First-principles data

CdBe2Br6 in Pmm2 | DFT-r2SCAN | electronic dielectric constant: 3.41
KInO$_{2}$ in R$\bar{3}$m | DFT-r2SCAN | electronic dielectric constant: 3.60 | wavenumber of the softest optical phonon: 116 cm⁻¹ | top of the phonon spectrum at Γ with the LO–TO correction applied: 523 cm⁻¹ | total bandwidth of hyperbolic dispersion: 114 cm⁻¹
NaAlSe$_{2}$ in I4/mcm | DFT-r2SCAN | electronic dielectric constant: 5.08
Cs$_{2}$HfF$_{6}$ in P$\bar{3}$m1 | DFT-r2SCAN | electronic dielectric constant: 2.23 | wavenumber of the softest optical phonon: 56 cm⁻¹ | top of the phonon spectrum at Γ with the LO–TO correction applied: 581 cm⁻¹ | largest principal refractive index: 1.50 | max. principal BEC of Hf: 4.50 e
Sr$_{2}$CdSbP in Cmc2$_{1}$ | DFT-r2SCAN | electronic dielectric constant: 9.21
Sn$_{2}$SBr$_{2}$ in P$\bar{3}$m1 | DFT-r2SCAN | electronic dielectric constant: 7.99
LiBF$_{4}$ in Cc | DFT-r2SCAN | electronic dielectric constant: 1.60
CdIn$_{2}$SiP$_{4}$ in I$\bar{4}$2m | DFT-r2SCAN | electronic dielectric constant: 9.62 | lowest optical phonon frequency at Γ: 68 cm⁻¹ | top of the phonon spectrum at Γ with the LO–TO correction applied: 473 cm⁻¹
Ba$_{3}$Ga$_{2}$N$_{4}$ in Pnna | DFT-r2SCAN | electronic dielectric constant: 6.36 | lowest optical phonon frequency at Γ: 27 cm⁻¹ | top of the phonon spectrum at Γ with the LO–TO correction applied: 611 cm⁻¹ | average frequency of the IR-active modes: 54 cm⁻¹
LiAl(CN$_{2}$)$_{2}$ in Pbcn | DFT-r2SCAN | electronic dielectric constant: 3.49
NbSbO4 in Pnna | DFT-r2SCAN | electronic dielectric constant: 5.52 | wavenumber of the softest optical phonon: -39 cm⁻¹ | top of the phonon spectrum at Γ with the LO–TO correction applied: 917 cm⁻¹ | largest principal refractive index: 2.38 | max. principal BEC of Nb: 8.33 e
YPO$_{4}$ in Cmcm | DFT-r2SCAN | electronic dielectric constant: 2.89 | lowest optical phonon frequency at Γ: -61 cm⁻¹ | top of the phonon spectrum at Γ with the LO–TO correction applied: 1178 cm⁻¹
Li$_{2}$TiWO$_{6}$ in R3 | DFT-r2SCAN | electronic dielectric constant: 5.16 | lowest optical phonon frequency at Γ: 161 cm⁻¹ | top of the phonon spectrum at Γ with the LO–TO correction applied: 926 cm⁻¹ | average frequency of the IR-active modes: 202 cm⁻¹
AgInGeSe$_{4}$ in I$\bar{4}$ | DFT-r2SCAN | electronic dielectric constant: 7.61 | lowest optical phonon frequency at Γ: 47 cm⁻¹ | top of the phonon spectrum at Γ with the LO–TO correction applied: 298 cm⁻¹
Ti2CO2 in P-3m1 | DFT-r2SCAN | electronic dielectric constant: 13.11
Bi(CO$_{3}$)F in Amm2 | DFT-HSE06 | electronic dielectric constant: 3.18 | lowest optical phonon frequency at Γ: 96 cm⁻¹ | top of the phonon spectrum at Γ with the LO–TO correction applied: 1615 cm⁻¹
CsCdNbTe4 in I-4 | DFT-r2SCAN | electronic dielectric constant: 6.13 | wavenumber of the softest optical phonon: 20 cm⁻¹ | top of the phonon spectrum at Γ with the LO–TO correction applied: 263 cm⁻¹ | cesium vibration frequency with the remaining atoms frozen: 37 cm⁻¹
half-Heusler LiZnP | DFT-r2SCAN | electronic dielectric constant: 8.77 | lowest optical phonon frequency at Γ: 233 cm⁻¹ | top of the phonon spectrum at Γ with the LO–TO correction applied: 427 cm⁻¹
CsClF$_{2}$ in P6$_{3}$/mmc | DFT-HSE06 | electronic dielectric constant: 1.95 | lowest optical phonon frequency at Γ: -11 cm⁻¹ | top of the phonon spectrum at Γ with the LO–TO correction applied: 580 cm⁻¹
Ca4Ga3Al3O13 in P-43n | DFT-r2SCAN | electronic dielectric constant: 2.73 | lowest optical phonon frequency at Γ: 58 cm⁻¹ | top of the phonon spectrum at Γ with the LO–TO correction applied: 852 cm⁻¹ | average frequency of the IR-active modes: 206 cm⁻¹
KF in Fm-3m | DFT-r2SCAN | electronic dielectric constant: 1.94 | wavenumber of the softest optical phonon: 193 cm⁻¹ | top of the phonon spectrum at Γ with the LO–TO correction applied: 324 cm⁻¹ | reciprocal effective permittivity for polarons (1/ε∞ − 1/ε0): 0.333; vs expt.: electronic permittivity = 1.83
KNa2B3O6 in P21/c | DFT-r2SCAN | electronic dielectric constant: 2.36 | wavenumber of the softest optical phonon: 49 cm⁻¹ | top of the phonon spectrum at Γ with the LO–TO correction applied: 1566 cm⁻¹ | reciprocal effective permittivity for polarons (1/ε∞ − 1/ε0): 0.271
LiInW$_{2}$O$_{8}$ in C2/c | DFT-r2SCAN | electronic dielectric constant: 4.36 | lowest optical phonon frequency at Γ: 72 cm⁻¹ | top of the phonon spectrum at Γ with the LO–TO correction applied: 930 cm⁻¹ | average frequency of the IR-active modes: 241 cm⁻¹
Li$_{2}$BeF$_{4}$ in Fddd | DFT-r2SCAN | electronic dielectric constant: 1.90